First-principles data

Within DFT-PBEsol, the neutral lithium interstitial in YAlO<sub>3</sub> (space group No. 146) (40-atom cell) is found to have a total spin moment m<sub>s</sub> of the cell of 1 μ_B and a maximum site-projected spin moment of 0.151 μ_B.
Within DFT-PBEsol, the (110) surface of NbRu2Al (space group Fm-3m) (6.5 Å film) is found to have a D(E) averaged from about 0.2 eV below to about 0.2 eV above E<sub>F</sub> of 0.748 states/eV per atom.